First-principles data

According to HSE06, KFr3Br4 in Cmmm, #65 has a d_max from K to its first coordination shell of 3.525 angstrom. At the PBEsol level, K2S3 in Cmc21 shows a d_max from K to its first coordination shell of 3.579 angstrom. At the HSE06 level, RbKOsO2F4 in Cm (at 12 GPa) shows a d_max from K to its first coordination shell of 2.978 angstrom and a volume strain εV of -21.01 %. According to r2SCAN, Cu2KRb3Sb2 in Pm, #6 (uniaxially strained by -3.6% along [100]) has a d_max from K to its first coordination shell of 4.682 angstrom and a mean transverse normal strain of 1.572 %. At the HSE06 level, KCO2H in Cmcm, #63 (+1% equibiaxial strain in (100)) shows a d_max from K to its first coordination shell of 3.559 angstrom and a lattice strain perpendicular to the (100) planes of -0.560 %. According to r2SCAN, Li4K2SbAs in Pmm2, #25 (+1.5% equibiaxial strain in (001)) has a d_max from K to its first coordination shell of 3.807 angstrom and a lattice strain perpendicular to the (001) planes of -1.293 %. According to r2SCAN, FeKSe2 in C2/c, #15 (-0.75% equibiaxial strain in (001)) has a d_max from K to its first coordination shell of 3.556 angstrom and a lattice strain perpendicular to the (001) planes of 0.241 %. According to r2SCAN, Zn3LiKO4 in Cm, #8 (+1.5% equibiaxial strain in (001)) has a d_max from K to its first coordination shell of 3.063 angstrom and a lattice strain perpendicular to the (001) planes of -1.873 %. According to r2SCAN, KGaBr6 in P1 (-2% uniaxial strain along [001]) has a d_max from K to its first coordination shell of 3.782 angstrom.